Calculated properties

* As₂IrSc₆ [#189], (101̄0) slab, 19.0 Å film: HSE12s computed band gap Eg 0.00 eV
* Ca₂LaO₆Ru [#148]: PBEsol+DMFT largest screened d-shell local moment in the paramagnetic phase 2.430 μ_B, largest instantaneous d-shell magnetic moment 2.733 μ_B